First-principles data

α-cristobalite SiO2(101) with 4.9 single silanols per nm², N atom (in C6H17HfN2O; bonded to 2 C and Hf; one of 2 alike) of the adsorbed product of the step O-Hf(NEtMe)3* + H2O → O-Hf(NEtMe)2(OH)* + HNEtMe (earlier: Hf(NEtMe)4 binds at O-H and loses NEtMe as HNEtMe), coverage 0.61 per nm²
functional: HSE06 ΔSCF on r²SCAN+rVV10 geometries
remark: its lab check passed, but had no case like this; the product may have lower forms
N 1s core-level binding energy (CLBE, from the surface's pre-adsorption vacuum level, aligned to one measured peak): 402.76 eV

β-Si₃N₄(0001) termination carrying 6.0 NH₂ + 6.0 NH per nm², N atom (in C7H14HfN3; bonded to 2 H, N and Hf; donating an H bond to N) of the adsorbed product of the step N-Hf(C5H5)(NMe2)2* + N2H4 → N-Hf(C5H5)(NMe2)(NHNH2)* + HNMe2 (earlier: HfCp(NMe2)3 binds at N-H and loses NMe2 as HNMe2), coverage 0.67 × 10¹⁴ cm⁻²
functional: r²SCAN ΔSCF on r²SCAN+rVV10 geometries
remark: its lab check passed, but had no case like this; the product may have lower forms
N 1s core-level binding energy (CLBE, from the surface's pre-adsorption vacuum level, aligned to one measured peak): 404.65 eV
N 1s relative binding energy (substrate line set to zero): 4.23 eV
initial-state contribution to the substrate-referenced nitrogen 1s binding-energy shift: 3.34 eV
N 1s final-state shift vs. the substrate line: 0.89 eV